At the r2SCAN level, In$_4$Pd in Im$\bar{3}$m shows an average volume per atom of 25.1 Å³ per atom. According to HSE06, hexagonal perovskite Ta$_4$Ba$_5$O$_{15}$ has a computed direct gap E$_g$^dir of 4.58 eV.